HfSe2 (Pbca) was studied in LDA (remark: doubtful: it includes the strain energy of another functional's geometry), where its ΔEf equals -1.23 eV atom⁻¹.
HfZrMg10 (C2/m) was studied in r²SCAN, where its ΔEf equals 0.08 eV atom⁻¹.
Within PET-OMAD-S (machine-learned potential), rhombohedral Y₄Te₃ (R3̄m) is found to have a ΔEf of -1.17 eV atom⁻¹.
Within r²SCAN, ZrCo3B (Pm-3m) is found to have a ΔEf of -0.28 eV atom⁻¹.
hexagonal CsIF₂ (P6₃/mmc) was studied in r2SCAN+D3(BJ) (remark: doubtful: it includes the strain energy of another functional's geometry), where its ΔEf equals -2.09 eV atom⁻¹.
Within rev-vdW-DF2, orthorhombic Rh₃Pt (Cmmm) is found to have a ΔEf of -0.01 eV atom⁻¹.
Hf3WCN3 (Amm2) was studied in r2SCAN+D3(BJ)-ATM, where its ΔEf equals -1.33 eV atom⁻¹.
Within AM05, Sc4GaAs5 (Imm2) (remark: doubtful: it includes the strain energy of another functional's geometry) is found to have a ΔEf of -0.66 eV atom⁻¹.